short-circuited Zr(0001)/Hf0.5Zr0.5O2(001)/Zr(0001) capacitor with a polar Pca2_1 film, 8 cation planes thick, ordered alloy, hcp Zr strained to fit the film, abrupt single-domain model, polarization counted from cubic fluorite, at the interface that the polarization points away from | r2SCAN+rVV10 (remark: not checked against measurements; the electrode is strained by up to 6.6%; an electrode reconstructed) | number of film–electrode Zr–Zr contacts per unit area: 13.9 per nm² | minimum separation between Zr atoms of the film and Zr atoms of the electrode: 3.08 angstrom | average length of contacts between film Zr and electrode Zr atoms: 3.43 angstrom